First-principles data

1. single tin adatom on suspended monolayer TaS₂ (1H polytype) without defects: RPBE on rev-vdW-DF2 geometries (remark: the same calculation in r2SCAN+rVV10 missed its lab check) adsorption energy at the most stable site, relative to the isolated atom (positive = bound) 3.11 eV, E_TS − E_free atom for penetration through the sheet 2.85 eV
2. single Pt atom on freestanding 1T-PtSe₂ monolayer with one Se vacancy in the top Se layer: r²SCAN+rVV10 (remark: this method missed its lab check) adsorption energy at the most stable site, relative to the isolated atom (positive = bound) 6.11 eV, E_TS − E_free atom for penetration through the sheet -3.18 eV, energy relative to bulk Pt at its deepest site 0.00 eV, E_f of the penetration transition state (μ_Pt = bulk Pt) 2.93 eV, energy of the lowest-energy site referenced to the adatom on the pristine sheet -2.57 eV, ΔE_TS for passing through the sheet (ref. adatom on pristine sheet) 0.36 eV
3. one Fe adatom on unsupported graphene with a four-atom hole (a C and its three first neighbours) whose 6 dangling bonds are each passivated by one H: r²SCAN+rVV10 (remark: this method missed its lab check) adsorption energy at the most stable site, relative to the isolated atom (positive = bound) 1.82 eV, E_TS − E_free atom for penetration through the sheet -0.82 eV, energy relative to bulk Fe at its deepest site 3.07 eV, E_f of the penetration transition state (μ_Fe = bulk Fe) 4.07 eV, energy of the lowest-energy site referenced to the adatom on the pristine sheet -1.16 eV, ΔE_TS for passing through the sheet (ref. adatom on pristine sheet) -0.16 eV
4. Sn adatom on a free-standing 1H-MoSe₂ monolayer containing a single top-layer Se vacancy: HSE06+rVV10 on r²SCAN+rVV10 geometries (remark: the same calculation in r2SCAN+rVV10 missed its lab check) adsorption energy at the most stable site, relative to the isolated atom (positive = bound) 3.95 eV, E_TS − E_free atom for penetration through the sheet 2.14 eV, energy of the lowest-energy site referenced to the adatom on the pristine sheet -2.84 eV, ΔE_TS for passing through the sheet (ref. adatom on pristine sheet) 3.25 eV
5. Au on free-standing 1L h-BN with a single-ring hexavacancy: RPBE on r²SCAN+rVV10 geometries (remark: the same calculation in r2SCAN+rVV10 missed its lab check) adsorption energy at the most stable site, relative to the isolated atom (positive = bound) 3.21 eV, energy of the lowest-energy site referenced to the adatom on the pristine sheet -3.40 eV
6. Cu (Fm-3m), Mg-C pair (Mg on Cu's site and interstitial C), 108-site supercell: RPBE on rescaled r²SCAN geometries (remark: not checked against measurements) binding energy of the lowest-energy configuration found (positive = attractive) 0.117 eV
7. Li/1H-MoS₂ free-standing monolayer with two adjacent top-face S monovacancies (one Li atom): HSE06+rVV10 on r²SCAN+rVV10 geometries (remark: the same calculation in r2SCAN+rVV10 missed its lab check) adsorption energy at the most stable site, relative to the isolated atom (positive = bound) 2.90 eV, E_TS − E_free atom for penetration through the sheet 1.78 eV, energy of the lowest-energy site referenced to the adatom on the pristine sheet -0.98 eV, ΔE_TS for passing through the sheet (ref. adatom on pristine sheet) 3.71 eV
8. one Cu atom on a free-standing 1H-WS₂ monolayer with an S tetravacancy, two adjacent sites vacant in both the top and bottom faces: RPBE on r²SCAN+rVV10 geometries (remark: the same calculation in r2SCAN+rVV10 missed its lab check; a lower state that displaces an atom of the sheet isn't counted) adsorption energy at the most stable site, relative to the isolated atom (positive = bound) 2.34 eV, energy of the lowest-energy site referenced to the adatom on the pristine sheet -1.80 eV
9. one Ir adatom on freestanding perfect 1H-MoS₂ monolayer with the in-plane lattice expanded by 4% biaxially: r²SCAN+rVV10 (remark: this method missed its lab check) adsorption energy at the most stable site, relative to the isolated atom (positive = bound) 3.89 eV, E_TS − E_free atom for penetration through the sheet -2.54 eV, energy relative to bulk Ir at its deepest site 3.69 eV, E_f of the penetration transition state (μ_Ir = bulk Ir) 5.04 eV
10. single Co adatom on free-standing monolayer h-BN with one B monovacancy under 6% biaxial tensile strain: rev-vdW-DF2 on r²SCAN+rVV10 geometries (remark: the same calculation in r2SCAN+rVV10 missed its lab check) adsorption energy at the most stable site, relative to the isolated atom (positive = bound) 8.99 eV, energy of the lowest-energy site referenced to the adatom on the pristine sheet -8.20 eV
11. one Zn atom on free-standing graphene with a Stone-Wales defect: rev-vdW-DF2 on r²SCAN+rVV10 geometries (remark: the same calculation in r2SCAN+rVV10 missed its lab check) adsorption energy at the most stable site, relative to the isolated atom (positive = bound) 0.17 eV, E_TS − E_free atom for penetration through the sheet 5.79 eV, energy of the lowest-energy site referenced to the adatom on the pristine sheet -0.04 eV, ΔE_TS for passing through the sheet (ref. adatom on pristine sheet) 5.92 eV
12. Ru (P63/mmc), Al-C pair (Al on Ru's site and interstitial C), 96-site supercell: RPBE on rescaled r²SCAN geometries (remark: not checked against measurements; the interaction reaches far, so further shells and periodic images may matter) binding energy of the lowest-energy configuration found (positive = attractive) 0.156 eV
13. NiSi (Pnma), substitutional Pt-Pt pair on Ni sites, isostructural with MnP, 96 sites per supercell, pair at 3.41 Å with a nominal site separation of 3.34 Å, coordination shells sharing 2 host atoms: PBEsol on rescaled r²SCAN geometries (remark: not checked against measurements) E_b (positive if bound) 0.002 eV
14. Bi on free-standing graphene with an O_4 divacancy (O substituting rim carbons): HSE06+rVV10 on r²SCAN+rVV10 geometries (remark: the same calculation in r2SCAN+rVV10 missed its lab check) adsorption energy at the most stable site, relative to the isolated atom (positive = bound) 0.21 eV, E_TS − E_free atom for penetration through the sheet 2.12 eV, energy of the lowest-energy site referenced to the adatom on the pristine sheet -0.01 eV, ΔE_TS for passing through the sheet (ref. adatom on pristine sheet) 2.32 eV
15. one Cu atom on a substrate-free InSe single layer with an isolated Se vacancy in the uppermost Se plane: rev-vdW-DF2 on r²SCAN+rVV10 geometries (remark: the same calculation in r2SCAN+rVV10 missed its lab check) adsorption energy at the most stable site, relative to the isolated atom (positive = bound) 2.53 eV, E_TS − E_free atom for penetration through the sheet -1.55 eV, energy of the lowest-energy site referenced to the adatom on the pristine sheet -1.11 eV, ΔE_TS for passing through the sheet (ref. adatom on pristine sheet) -0.13 eV
16. one Sb atom on free-standing monolayer 1T-PtSe2 with two Se vacancies, one in each face and as close as they can be: RPBE on r²SCAN+rVV10 geometries (remark: the same calculation in r2SCAN+rVV10 missed its lab check; may not be converged) adsorption energy at the most stable site, relative to the isolated atom (positive = bound) 3.15 eV, E_TS − E_free atom for penetration through the sheet -1.57 eV, energy of the lowest-energy site referenced to the adatom on the pristine sheet -2.73 eV, ΔE_TS for passing through the sheet (ref. adatom on pristine sheet) -1.15 eV
17. single Ga atom on freestanding 1T-HfS₂ monolayer with one S vacancy in the top S layer: r²SCAN+rVV10 (remark: this method missed its lab check) adsorption energy at the most stable site, relative to the isolated atom (positive = bound) 2.43 eV, E_TS − E_free atom for penetration through the sheet 0.16 eV, energy relative to bulk Ga at its deepest site 0.60 eV, E_f of the penetration transition state (μ_Ga = bulk Ga) 3.19 eV, energy of the lowest-energy site referenced to the adatom on the pristine sheet -0.22 eV, ΔE_TS for passing through the sheet (ref. adatom on pristine sheet) 2.37 eV
18. Rh on free-standing graphene with an N_4 divacancy (N substituting rim carbons): rev-vdW-DF2 on r²SCAN+rVV10 geometries (remark: the same calculation in r2SCAN+rVV10 missed its lab check) adsorption energy at the most stable site, relative to the isolated atom (positive = bound) 7.54 eV, energy of the lowest-energy site referenced to the adatom on the pristine sheet -5.77 eV
19. Al (Fm3̄m), complex formed by two interstitial hydrogen atoms, cell with 108 lattice sites, solute–solute distance 3.61 Å, 1 bridging host atom, both H atoms 4-fold coordinated to Al: r²SCAN (remark: not checked against measurements) E_b (positive if bound) -0.019 eV
20. single Re atom on freestanding 1T-PtSe₂ monolayer with one Se vacancy in the top Se layer: rev-vdW-DF2 on r²SCAN+rVV10 geometries (remark: the same calculation in r2SCAN+rVV10 missed its lab check; a second code binds it more weakly; a lower state that displaces an atom of the sheet isn't counted) adsorption energy at the most stable site, relative to the isolated atom (positive = bound) 5.04 eV
21. single vanadium adatom on suspended monolayer MoSe₂ (1H polytype) without defects: HSE06+rVV10 on r²SCAN+rVV10 geometries (remark: the same calculation in r2SCAN+rVV10 missed its lab check) adsorption energy at the most stable site, relative to the isolated atom (positive = bound) 1.98 eV
22. one Al adatom on free-standing graphene with an isolated C vacancy at a biaxial tensile strain of 6%: RPBE on r²SCAN+rVV10 geometries (remark: the same calculation in r2SCAN+rVV10 missed its lab check) adsorption energy at the most stable site, relative to the isolated atom (positive = bound) 7.04 eV, energy of the lowest-energy site referenced to the adatom on the pristine sheet -5.91 eV
23. one Sn atom on free-standing 1H-MoS₂ single layer with one column of S (upper and lower) substituted by O: rev-vdW-DF2 on r²SCAN+rVV10 geometries (remark: the same calculation in r2SCAN+rVV10 missed its lab check) adsorption energy at the most stable site, relative to the isolated atom (positive = bound) 1.42 eV, E_TS − E_free atom for penetration through the sheet 4.02 eV, energy of the lowest-energy site referenced to the adatom on the pristine sheet -0.21 eV, ΔE_TS for passing through the sheet (ref. adatom on pristine sheet) 5.23 eV
24. one Na atom on substrate-free monolayer 1H-WSe₂ with a W-centred vacancy complex that includes all six Se neighbours, three from each face: r²SCAN+rVV10 (remark: this method missed its lab check; the empty opening is metastable) adsorption energy at the most stable site, relative to the isolated atom (positive = bound) 3.17 eV, E_TS − E_free atom for penetration through the sheet -2.89 eV, energy relative to bulk Na at its deepest site -2.04 eV, E_f of the penetration transition state (μ_Na = bulk Na) -1.76 eV, energy of the lowest-energy site referenced to the adatom on the pristine sheet -2.37 eV, ΔE_TS for passing through the sheet (ref. adatom on pristine sheet) -2.09 eV
25. one K atom on free-standing monolayer 1H-MoS2 with O in place of one S of the upper face: r²SCAN+rVV10 (remark: this method missed its lab check) adsorption energy at the most stable site, relative to the isolated atom (positive = bound) 2.41 eV, E_TS − E_free atom for penetration through the sheet 7.84 eV, energy relative to bulk K at its deepest site -1.49 eV, E_f of the penetration transition state (μ_K = bulk K) 8.76 eV, energy of the lowest-energy site referenced to the adatom on the pristine sheet -0.47 eV, ΔE_TS for passing through the sheet (ref. adatom on pristine sheet) 9.78 eV
26. one Au atom on free-standing graphene with a single C vacancy whose 3 rim atoms are replaced by N: r²SCAN+rVV10 (remark: this method missed its lab check) adsorption energy at the most stable site, relative to the isolated atom (positive = bound) 1.62 eV, E_TS − E_free atom for penetration through the sheet 1.98 eV, energy relative to bulk Au at its deepest site 2.19 eV, E_f of the penetration transition state (μ_Au = bulk Au) 5.80 eV, energy of the lowest-energy site referenced to the adatom on the pristine sheet -1.12 eV, ΔE_TS for passing through the sheet (ref. adatom on pristine sheet) 2.49 eV
27. one gold atom on free-standing monolayer 1H-MoSe₂ with a vacancy of one molybdenum and three of its selenium neighbours (cut from the upper face): r²SCAN+rVV10 (remark: this method missed its lab check) adsorption energy at the most stable site, relative to the isolated atom (positive = bound) 3.67 eV, E_TS − E_free atom for penetration through the sheet -3.20 eV, energy relative to bulk Au at its deepest site 0.15 eV, E_f of the penetration transition state (μ_Au = bulk Au) 0.62 eV, energy of the lowest-energy site referenced to the adatom on the pristine sheet -2.63 eV, ΔE_TS for passing through the sheet (ref. adatom on pristine sheet) -2.16 eV
28. isolated Ag atom on suspended defect-free single-layer h-BN, strained 6% biaxially in tension: RPBE on r²SCAN+rVV10 geometries (remark: the same calculation in r2SCAN+rVV10 missed its lab check) adsorption energy at the most stable site, relative to the isolated atom (positive = bound) -0.19 eV, E_TS − E_free atom for penetration through the sheet 6.97 eV
29. one Ir atom on suspended single-layer 1H-MoTe₂ containing one Mo vacancy: RPBE on r²SCAN+rVV10 geometries (remark: the same calculation in r2SCAN+rVV10 missed its lab check) adsorption energy at the most stable site, relative to the isolated atom (positive = bound) 8.55 eV, E_TS − E_free atom for penetration through the sheet -4.26 eV, energy of the lowest-energy site referenced to the adatom on the pristine sheet -5.82 eV, ΔE_TS for passing through the sheet (ref. adatom on pristine sheet) -1.54 eV
30. single Na atom on freestanding 1H-phase NbS₂ monolayer with two S vacancies on opposite faces at nearest sites: r²SCAN+rVV10 on rev-vdW-DF2 geometries (remark: this method missed its lab check; noisy, as this method makes the sheet falsely magnetic; a lower state that displaces an atom of the sheet isn't counted) adsorption energy at the most stable site, relative to the isolated atom (positive = bound) 2.95 eV, energy of the lowest-energy site referenced to the adatom on the pristine sheet 0.28 eV
31. one Au atom on free-standing pristine monolayer 1H-WSe2: r²SCAN+rVV10 (remark: this method missed its lab check) adsorption energy at the most stable site, relative to the isolated atom (positive = bound) 0.95 eV, E_TS − E_free atom for penetration through the sheet 3.38 eV, energy relative to bulk Au at its deepest site 2.87 eV, E_f of the penetration transition state (μ_Au = bulk Au) 7.20 eV
32. Ca on free-standing graphene with an O_4 divacancy (O substituting rim carbons): RPBE on r²SCAN+rVV10 geometries (remark: the same calculation in r2SCAN+rVV10 missed its lab check) adsorption energy at the most stable site, relative to the isolated atom (positive = bound) 2.01 eV, E_TS − E_free atom for penetration through the sheet -0.14 eV, energy of the lowest-energy site referenced to the adatom on the pristine sheet -1.65 eV, ΔE_TS for passing through the sheet (ref. adatom on pristine sheet) 0.22 eV